DFT-r2SCAN predicts that a self-trapped electron polaron in tetragonal CsBa2Ta3O10 (space group No. 123) (remark: no self-trapped carrier was found) has a polaron binding energy of 0.00 eV.
r²SCAN+rVV10 predicts that hole self-trapping in monoclinic AgAuCl4 (space group No. 15) has a polaron binding energy of 0.12 eV, a trap level above the valence band edge of 0.49 eV, an energy cost of the lattice distortion of 0.37 eV and an activation energy for hopping of 0.08 eV.
r²SCAN+rVV10 gives a self-trapped hole in CuInGeSe4 (space group I-4) (remark: no self-trapped carrier was found) a polaron binding energy of 0.00 eV.
DFT-r2SCAN predicts that a self-trapped hole in Y6MoO12 (space group R-3) has a polaron binding energy of 0.74 eV, a trap level above the valence band edge of 1.93 eV and an energy cost of the lattice distortion of 1.19 eV.
DFT-r2SCAN predicts that a self-trapped electron polaron in monoclinic ZnSiAsP (space group No. 9) (remark: no self-trapped carrier was found) has a polaron binding energy of 0.00 eV.
r²SCAN+rVV10 predicts that hole self-trapping in rhombohedral Na4HgP2 (space group No. 166) (remark: no self-trapped carrier was found) has a polaron binding energy of 0.00 eV.
DFT-r2SCAN predicts that hole self-trapping in orthorhombic LiCl·H2O (space group No. 63) has a polaron binding energy of 1.30 eV, a trap level above the valence band edge of 3.30 eV, an energy cost of the lattice distortion of 2.00 eV and an activation energy for hopping of 0.29 eV.
r²SCAN+rVV10 predicts that hole self-trapping in tetragonal AgCuInGaTe4 (space group No. 82) (remark: no self-trapped carrier was found) has a polaron binding energy of 0.00 eV.
r²SCAN+rVV10 predicts that a self-trapped electron polaron in monoclinic Sr3Si2As4 (space group No. 15) (remark: no self-trapped carrier was found) has a polaron binding energy of 0.00 eV.
r²SCAN+rVV10 predicts that a self-trapped electron polaron in trigonal SrMg2Bi2 (space group No. 164) (remark: no self-trapped carrier was found) has a polaron binding energy of 0.00 eV.
DFT-r2SCAN predicts that hole self-trapping in rhombohedral Li8PbO6 (space group No. 148) has a polaron binding energy of 0.64 eV, a trap level above the valence band edge of 1.79 eV, an energy cost of the lattice distortion of 1.15 eV and an activation energy for hopping of 0.16 eV.
DFT-r2SCAN gives a self-trapped electron in K2NiF4-type Ca2GeO4 (space group I4/mmm) (remark: no self-trapped carrier was found) a polaron binding energy of 0.00 eV.